| Formula | Symmetry | Method | Remark | Formation energy per atom [eV/atom] | observed |
|---|---|---|---|---|---|
| InNa5O4 | C2/m, no. 12 | GAM | doubtful: it includes the strain energy of another functional's geometry | -1.12 | - |
| thortveitite-type Sc2Ge2O7 | - | DFT (r2SCAN) | - | -2.77 | - |
| WAuSe4 | P2/m | SevenNet-0 (machine-learned potential) | doubtful: it relaxed to a cell whose proportions differ from the given one's by over 8% | -0.23 | - |
| InPtRh2B | P4/mmm, no. 123 | DFT (PBEsol) | - | -0.39 | - |
| AlYO3 | Imma, no. 74 | DFT (r2SCAN) | - | -3.62 | AlYO3 (perovskite, Pnma): formation enthalpy = -1813.4 kJ/mol (298 K) |
| Al2Mg2CaN4 | Cm, no. 8 | RPA@r2SCAN | - | -1.24 | - |
| MgTiZnGa | Pmmm | RPA@r2SCAN | - | -0.28 | - |
| SnSeS | P2/m | rVV10 | - | -0.39 | - |
| Ta3HfC4 | Pm-3m, no. 221 | DFT (r2SCAN) | - | -0.85 | - |
| Pd5ScS | P4/mmm, no. 123 | hybrid DFT (HSE06) | - | -0.77 | - |
| Be4IrAl | F-43m | DFT (PBEsol) | - | -0.59 | - |
| MgHfIrAl | F-43m | PET-OMat-S (machine-learned potential) | - | -0.63 | - |
| ordered Ga2Se2.5S0.5 | Cm, no. 8 | r2SCAN+D3(BJ) | - | -0.65 | - |
| Cu5Ag | F-43m | MACE-MPA-0 (machine-learned potential) | - | 0.12 | - |
| Ca4MgTe2S3 | Imm2 | MS-PBEl | - | -1.75 | - |
| BiSbTe3 | C2/m, no. 12 | DFT (r2SCAN) | doubtful: it includes the strain energy of another functional's geometry | -0.20 | - |